* In₅GaTe₂Se₄ (P3m1, #156): PBE+D3(BJ) lattice constant a 4.094 Å, unit-cell parameter c 25.02 Å
* GaNbC2 (P63mc), (10-10) surface, 14.9 Å film: PBE (remark: doubtful: the gap is so narrow that the bands may be crossed or inverted) computed electronic band gap 0.06 eV
* ordered TaAs₀.₅P₀.₅(010) surface (Imm2, #44), t_film = 5.1 Å: PBE+SOC electronic density of states near the Fermi level (within about 0.2 eV) 0.793 states/eV per atom
* CdHg₂ZnS₄ (cadmium mercury zinc sulfide) (Cm, #8): PBE bulk modulus B 55 GPa
* Sc2Ge2Te5 (P-3m1), Sb substituting for Te (next to 6 Ge), 1 in 20: LDA computed widest gap in the density of states around E_F 0.527 eV, computed HOMO-LUMO energy gap ΔE_HL 0.000 eV
* LiP5 (Pna21), Si substituting for P (site 5 of 5), 1 in 20: PBEsol net spin magnetisation per cell 0.971 μ_B, largest single-site spin moment (m_max) 0.166 μ_B
* Ti₂FeNi₃O₈ (titanium iron nickel oxide) (C2/m, #12): PBEsol avg. distance from Fe to its 6 NNs 2.022 Å, avg. distance from Ti to its 6 NNs 1.976 Å
* WSSe (P3̄m1, #164), atomically thin sheet, 2L: LDA (remark: doubtful: it includes the strain energy of another functional's geometry) cleavage energy E_cl 0.33 J m⁻²
* α-Si3N4 (P31c), Bi substituting for Si (site 1 of 2), 1 in 12: PBEsol net spin magnetisation per cell 1 μ_B, largest single-site spin moment (m_max) 0.292 μ_B
* In₂AlAs₃ (indium aluminum arsenide) (I4̄m2, #119), (100)-oriented surface, t_film = 8.4 Å: HSE06@PBE computed E_g (direct) 1.653 eV
* rock-salt PbSe(110) surface (Fm3̄m, #225), t_film = 19.2 Å: r²SCAN ionisation energy 4.43 eV
* MgCd₃SSe₃ (R3m, #160): PBEsol V/N 26.8 Å³/atom
* hexagonal Sc₃In (P6₃/mmc, #194), Pb_{In}, 16.7% Pb substitution: PBE lattice constant a 6.447 Å, unit-cell parameter c 5.196 Å, average distance from the impurity site to the 12 nearest atoms 3.223 Å, relative change in volume per atom 0.368 %
* AgAlS₂ (silver aluminum sulfide) (P3m1, #156), (112̄0)-oriented surface, t_film = 15.7 Å: PBEsol ionisation energy 5.79 eV
* LaYO₃ (lanthanum yttrium oxide) (P3m1, #156), (112̄0)-oriented surface, t_film = 7.6 Å: PW91 computed electronic band gap 3.34 eV
* BiTaS₄ (bismuth tantalum sulfide) (Cm, #8): PBE (remark: doubtful: it includes the strain energy of another functional's geometry) formation enthalpy -0.48 eV atom⁻¹